HISS+SOC run on Ta2WMo6, (100) film, about 12 Å thick (on the ordered crystal's own axes) finished: computed band gap = 0.00 eV